Simulation summary

| Crystal | Case | Functional | Remark | Segregation energy from its most stable form, off the lattice sites beside an empty Cu site, in bulk CuAl2 (negative if bound) [eV] |
|---|---|---|---|---|
| Cl substituting for Cu at the coincidence interface of Al-terminated θ-CuAl2(001) with Ti(0001) | solute on the most open Cu site, 1.08 nm² per solute atom, 3:15 surface-cell match, 15° rotation, Ti strain 0.1% and -3.6% | r²SCAN | not checked against measurements; an idealized interface, with no sites tried inside the Ti; the partner has distorted; may depend strongly on the coverage; the host has moments that may be an artifact; the interface was relaxed in a higher electronic state; the solute relaxes over 1 Å off that site | -1.97 |